MoHfSi4 in No. 123; DFT (r2SCAN); volume per atom 15 Å^3/atom
Sn2Cu2AsP2Sb in No. 5; DFT (PBEsol); volume per atom 23 Å^3/atom
Ga4InAs5 in No. 119; hybrid DFT (HSE06); volume per atom 24 Å^3/atom
In2Sb2SeS in No. 6; PET-MAD-S 1.6+D3(BJ) (machine-learned potential); volume per atom 31 Å^3/atom
ScLaP2 in No. 166; DFT (PBEsol); volume per atom 22 Å^3/atom
Al2SiGeO6 in No. 157; SevenNet-l3i5 (machine-learned potential); volume per atom 12 Å^3/atom
ZnAg2Ca3 in No. 65; DFT (PBEsol); volume per atom 24 Å^3/atom
MoW3S4Te4 in No. 8; r2SCAN+rVV10; volume per atom 23 Å^3/atom
Sr2SbSnP in P21/m; hybrid DFT (HSE06); volume per atom 34 Å^3/atom
In2Pd in No. 225; DFT (r2SCAN); volume per atom 22 Å^3/atom
AuNiPd2 in No. 166; EAM (force field); volume per atom 15 Å^3/atom
PdBaP in No. 109; MACE-MPA-0 (machine-learned potential); volume per atom 25 Å^3/atom
PtAg4Cu3 in Pmmm; DFT (r2SCAN); volume per atom 15 Å^3/atom
Ag2Ca3F8 in No. 10; hybrid DFT (HSE06); volume per atom 19 Å^3/atom
PdMgF4 in No. 65; SevenNet-l3i5 (machine-learned potential) (remark: doubtful: it relaxed to a cell whose proportions differ from the given one's by over 8%); volume per atom 13 Å^3/atom
Cd3SSe2 in P63mc; DFT (PBEsol); volume per atom 27 Å^3/atom
HfCo2P2 in P-3m1; PET-OMat-S (machine-learned potential); volume per atom 14 Å^3/atom
ZnCu2SiSe2Te2 in No. 42; DFT (r2SCAN); volume per atom 24 Å^3/atom
In2AlPdRh2Zr3 in No. 38; SevenNet-l3i5 (machine-learned potential); volume per atom 19 Å^3/atom
La5Ir2 in C2/c; DFT (r2SCAN); volume per atom 31 Å^3/atom
Co2HfBGe in No. 107; DFT (PBEsol) (remark: doubtful: it relaxed to a cell whose proportions differ from the given one's by over 8%); volume per atom 12 Å^3/atom
Sn2CdTeS2 in Cmcm; PET-OMat-S (machine-learned potential); volume per atom 27 Å^3/atom
HgCd4S4Te in No. 44; Stillinger-Weber (force field); volume per atom 27 Å^3/atom
SnSeTe in No. 5; PBEsol+D3; volume per atom 30 Å^3/atom